BaAlNiGe2 [F222, no. 22]; HSE06; density of states within about 0.4 eV of the Fermi energy 0.263 states/eV per atom; highest Γ-point phonon frequency of the simulation cell 315.0 cm⁻¹
Sn3Ge2S10 [P-3m1], -1.6% biaxial strain in the (0001) plane; rVV10; elastic strain energy 5.197 meV per atom; mean in-plane stress σ∥ (positive = tensile) -2.395 GPa
LaRu [P6_3/mmc, no. 194]; HSEsol; lowest q = 0 optical phonon frequency ν_opt (minus sign if imaginary) 57.84 cm⁻¹
Pb3HgSnS5 [R3m, no. 160]; SCAN (remark: doubtful: it includes the strain energy of another functional's geometry); heat of formation -0.4 eV/atom
In4GaAsSb4 [Imm2], at 4.5 GPa; r2SCAN; lowest q = 0 optical phonon frequency ν_opt (minus sign if imaginary) 25.89 cm⁻¹
CaZr2TeO8 [Cmmm, no. 65]; r2SCAN; lowest q = 0 optical phonon frequency ν_opt (minus sign if imaginary) 103.0 cm⁻¹
Ti2SiN [R-3m, no. 166]; PBEsol; density of states within about 0.2 eV of the Fermi energy 0.647 states/eV per atom; Fermi-surface average of vF 4.146 10⁵ m/s; GH 52.57 GPa; polycrystalline Young's modulus (Hill) 144.0 GPa; c11 268.7 GPa; c12 138.9 GPa
ScIr2Ga [Fm-3m, no. 225]; LDA (remark: without LO-TO splitting); ω_max(Γ) 298 cm⁻¹